Compound	Symmetry	Method	Mean atomic volume [Å^3/atom]
intermetallic In2AgZn	Pm	HSE06	21.3
cadmium magnesium oxide (CdMgO2)	P4/mmm	SevenNet-l3i5 (machine-learned potential)	12.0